Crystal, Symmetry, Case, Theory, Substitution energy [eV]
ordered MoSe₀.₅Te₁.₅, "P3m1, trigonal", "point defect As_Se, 1 in 4", r2SCAN+D3(BJ), 1.2
AlBN₂, "R3m, rhombohedral", "point defect O_N (site 4 of 4), 1 in 16", PBE, -1.6